Calculated properties

compound & space group & method & unit cell dimension a [Å] & cell parameter along the c axis [Å] \\
\hline
In2 Ni1 O6 Sn1 & R3 & DFT-PBEsol & 5.378 & 14.18 \\